{"formula": "Pb4SnSSe4", "sg": "C2/m", "case": "(100) surface, 12.3 Å film", "xc": "GGA-PBEsol", "electron affinity [eV]": 4.02}
{"formula": "K3OBr", "sg": "P4/mbm", "case": "(100) surface, 18.2 Å film", "xc": "HSE", "electron affinity [eV]": 0.71}